Simulation summary

- Y2MgSe4 in I-42d: r2SCAN meta-GGA electron mass (in the ab plane) 2.4 m_e, electron mass (along c) 0.39 m_e